{"compound": "an O vacancy near the interface of amorphous SiO2 on amorphous InGaZnO4", "system": "1.6 Å into the amorphous SiO2 from interface 1, at a site bonded to 2 Si + 1 Zn", "method": "TASK", "remark": "one site in one model; a metastable level in HSE06; a nearby site is lower; a lower state of another sort isn't counted; the same calculation in HSE06 missed its lab check", "(+1/0) charge transition level above the a-InGaZnO4 VBM [eV]": 0.55}